First-principles data

| Compound | Case | Method | Remark | Result |
|---|---|---|---|---|
| single Ir adatom on a 1-ML pseudomorphic Ir film on Cu(111) | - | RPBE | not checked against measurements; the adatom is partly embedded, or the surface buckles under it; the added element's arrangement is assumed | E_a for hopping along the fast-diffusion direction 0.378 eV |
| adsorbate-free Al(111) | C atom (in C2H6N; bonded to 3 H and N; one of 2 alike) of the adsorbed product of the step SiMe3* → SiMe2* + Me* (earlier: SiMe3(NMe2) dissociates at its bond to NMe2), coverage 0.91 × 10¹⁴ cm⁻² | PBEsol ΔSCF on r²SCAN+rVV10 geometries | not checked against measurements; the product may have lower forms | C 1s BE shift from C attached to 3 H and one N in TMSDMA vapor, after addition of the adsorbate-free substrate's work function -1.30 eV |